Computed values

a free-standing (001) film of 6 cation layers cut from monoclinic (P21/c) HfO2, with 2 × (O replaced by NH) on each face per 26 Å² cell by r2SCAN+rVV10 (remark: not checked against measurements; sensitive to the arrangement of H; the k-mesh can miss a band edge) -> energy from the valence band maximum to the vacuum level (average of both surfaces) 5.52 eV, electron affinity averaged over both surfaces 1.88 eV, calculated energy band gap (counting any surface states) 3.63 eV
t-ZrO2 (101) slab in vacuum (P42/nmc, 5 cation layers), NH3 adsorbed on both surfaces at 1 per 45 Å² each, indexed to lattice parameters 3.6, 3.6 and 5.2 Å by r2SCAN+rVV10 (remark: not checked against measurements; sensitive to the arrangement of H; the k-mesh can miss a band edge) -> energy from the valence band maximum to the vacuum level (average of both surfaces) 5.72 eV, electron affinity averaged over both surfaces 1.41 eV, calculated energy band gap (counting any surface states) 4.32 eV
t-Hf0.5Zr0.5O2 (001) slab in vacuum (P42/nmc, 6 cation layers), orientation given in the axes of a 3.6 × 3.6 × 5.2 Å cell, Hf planes alternating with Zr planes, 1 H2O per surface, in-plane cell area 26 Å² by r2SCAN+rVV10 (remark: not checked against measurements; the film left that phase as it relaxed, and what it became depends on the search; sensitive to the arrangement of H; the k-mesh can miss a band edge) -> IP (surface with the higher vacuum level) 7.10 eV, ionization potential (IP) at the face with the lower vacuum level 6.90 eV, E_EA on the high-vacuum-level side of the film 2.72 eV, EA (lower-vacuum-level face) 2.52 eV, calculated energy band gap (counting any surface states) 4.38 eV